Computed values

GePb3ScTa in No. 5 / PET-OMAD-S (machine-learned potential) (remark: doubtful: the cell and its end members may not have kept one structure) / mixing enthalpy with respect to F222 ScTaGe4 and F222 ScTaPb4 78.59 meV/atom